DFT results

When orthorhombic ScIn₂N₃ (space group Imm2, #44) is calculated with PET-OMAD-S (machine-learned potential) (remark: without LO-TO splitting), the highest phonon wavenumber at q = 0 (without LO–TO splitting) is 577 cm⁻¹.

When tetragonal Pd₂Au₂Al (space group I4/mmm, #139) is calculated with r²SCAN, the unit-cell edge length a is 2.930 Å, the unit cell dimension c is 18.18 Å, the ρ_calc is 13.49 g/cm^3 and the average nearest-neighbor distance is 2.694 Å.